Crystal & Symmetry & System & Functional & Result \\
\hline
hcp gold & P6$_3$/mmc, #194 & +1% uniaxial strain along [11-20] & hybrid DFT (HSE06) & mean density of states in a window of roughly ±0.2 eV centred on E$_F$ 0.260 states/eV per atom; ⟨v$_F$⟩ 14.36 10⁵ m/s \\
hexagonal nickel nitride & P6$_3$22, #182 & - & DFT-PBEsol & mean density of states in a window of roughly ±0.2 eV centred on E$_F$ 0.597 states/eV per atom \\